Computed values

| compound | symmetry | functional | mh* (harmonic average over directions) [m_0] |
|---|---|---|---|
| Ge2SbScTe5 | P3m1 | DFT (LDA) | 0.134 |